orthorhombic ordered Sr<sub>0.5</sub>Ca<sub>0.5</sub>AuP (Imm2)
functional: MS-B86bl
energy of mixing from SrAuP and CaAuP in the P63/mmc structure: 8.598 meV/atom

monoclinic ordered Sr<sub>0.25</sub>Ca<sub>0.75</sub>AuP (C2/m)
functional: HSE06
energy of mixing from SrAuP and CaAuP in the P63/mmc structure: 4.355 meV/atom